First-principles data

H-terminated Si(100)-(2×1) (one H per dimer atom), etch step (*Si)2(*SiH)SiF + HF(g) → (*Si)(*SiH)SiF2 + *SiH (HF breaking the Si-Si back bond; biaxially strained by -2%), supercell cross-section 1.14 nm² by r²SCAN+rVV10 (remark: its k-points omit Γ, so the gap may be too wide) → theoretical gap of the thin slab with its surface states (before the step) 1.61 eV, theoretical gap of the thin slab with its surface states (at the transition state) 1.58 eV, theoretical gap of the thin slab with its surface states (with the products adsorbed) 1.65 eV
NH$_2$/NH-terminated amorphous Si$_3$N$_4$ (4.3 NH$_2$/nm², 4.3 NH/nm²), reaction NH2* + EtOH → OEt* + NH3 (EtOH = ethanol), 1.16 nm² surface unit cell, gas-phase pressure of 10 Pa by transition-state theory on rev-vdW-DF2//r²SCAN+rVV10 (remark: this method missed its lab check on sticking probabilities; its edge-sharing tetrahedra may be unusually reactive; one patch of a glass that a learned potential made; the slab has a lower form; with estimated vibrations) → log10 of the net rate per site in s⁻¹, ignoring competing reactions (150 °C) -10.6, log10 of the net rate per site in s⁻¹, ignoring competing reactions (250 °C) -8.8, log10 of the net rate per site in s⁻¹, ignoring competing reactions (350 °C) -7.6, log10 of the net rate per site in s⁻¹, ignoring competing reactions (450 °C) -6.8
H-atom loss on electron ionization of gaseous SbHBr$_2$ (products: SbBr$_2$⁺ + H + 2 e⁻) by CCSD(T)//ωB97X-D3(BJ) (remark: not checked against measurements) → thermochemical threshold energy at 0 K 10.65 eV
[BF$_2$(OH)$_2$]- in aqueous media, tetrahedral coordination, spin singlet by ωB97M-V/SMD//B3LYP-D4 with 12 explicit outer waters → total intrinsic atomic orbital charge on the outer waters -0.19 e
SnS-type GeS monolayer, ε$_{xx}$ = ε$_{yy}$ = -2%, non-polar configuration with a and b of the polar phase by r²SCAN+rVV10 (remark: not checked against measurements; the gap closes away from the polar form, so it's sensitive to the k-mesh) → energy relative to the polar form 776.75 meV per 4-atom cell
the reaction MoF5(g) + 5/2 CH3CH(CH3)OH(g) → Mo(s) + 5/2 CH3C(CH3)O(g) + 5 HF(g) by r²SCAN+rVV10//rev-vdW-DF2 (remark: this method missed its lab check, putting depositions too far uphill) → electronic reaction energy 2.99 eV, reaction free energy with each gas at 1 bar (200 °C) 0.00 eV, reaction free energy with each gas at 1 bar (300 °C) -0.56 eV, reaction free energy with each gas at 1 bar (400 °C) -1.12 eV
pristine TiN(100), reaction MoCl5 → MoCl4* + Cl*, simulation cell cross-section 1.16 nm² by RPBE//r²SCAN+rVV10 (remark: not checked against measurements) → reaction energy (from the separated reactants to the adsorbed products) -3.97 eV
pseudomorphic Ni overlayer on Re(0001), 2 ML by r²SCAN+rVV10 → work function 4.30 eV, shortest distance from the first layer to substrate Re 2.56 Å, Bader charge per atom of the first layer -0.06 e, magnitude of the top layer's Hirshfeld spin moment per atom 0.96 μB, top layer's d-band centre relative to the Fermi level -1.76 eV
Si3≡C• dangling bond near the Al$_2$O$_3$/4H-SiC(0001) interface, 0.9 Å into the 4H-SiC from interface 2, the C face, (000-1), of 4H-SiC against Al2O3, total charge +1, reaction: among the atoms of C-H + H in a bond of the channel, a step that breaks C-Si, C-H and Al-H and forms C-H and C-Al by HISS (remark: one path at one site in one model; a more direct path may be much lower; the reactants have a lower arrangement; the same calculation in HSE06 missed its lab check) → forward barrier 1.83 eV
H-terminated Si$_{0.5}$Ge$_{0.5}$(100)-(2×1) with one H per dimer atom, etch step (*Si)2Ge(OH)2 + H2O(g) → (*Si)Ge(OH)3 + *SiH (H2O breaking the Ge-Si back bond; once the site has reacted with 1 H2O), attack on the 2.41 Å bond of the Ge with pre-reaction bonds to O (1.79, 1.80 Å) and Si (2.40, 2.41 Å), in a cell of 1.22 nm² by transition-state theory on HSE06-D3(BJ)//r²SCAN+rVV10 with a CCSD(T) cluster correction (remark: r2SCAN+rVV10 missed its lab check on barriers; one random arrangement of the alloy) → log10 of the rate of crossing the barrier in s⁻¹ (from the gas at 1 Torr, per free site, 25 °C) -22.9, log10 of the rate of crossing the barrier in s⁻¹ (from the gas at 1 Torr, per free site, 250 °C) -12.4, log10 of the rate of crossing the barrier in s⁻¹ (from the gas at 1 Torr, per free site, 600 °C) -6.6, log10 of the rate constant of crossing the barrier in s⁻¹ (from the adsorbed state, 25 °C) -18.8, log10 of the rate constant of crossing the barrier in s⁻¹ (from the adsorbed state, 250 °C) -5.6, log10 of the rate constant of crossing the barrier in s⁻¹ (from the adsorbed state, 600 °C) 1.5
gas-phase reaction [GaEtCl2]2 → 2 GaEtCl2 by ωB97M(2)//PBE0-D3(BJ) → dissociation enthalpy at 298 K 107.6 kJ/mol
gaseous Zr(NHMe)(OMe)3, name: trimethoxo(methylamido)zirconium by binary-encounter-Bethe (BEB) theory on Hartree-Fock orbitals with an ωB97M-V threshold (remark: not checked against measurements; Hartree-Fock's electronic state may differ from DFT's) → electron-impact ionization rate coefficient (Maxwellian electrons, kT = 2 eV) 5.4e-16 m³/s, electron-impact ionization rate coefficient (Maxwellian electrons, kT = 3 eV) 4e-15 m³/s, electron-impact ionization rate coefficient (Maxwellian electrons, kT = 5 eV) 2.5e-14 m³/s, electron-impact ionization rate coefficient (Maxwellian electrons, kT = 10 eV) 1.4e-13 m³/s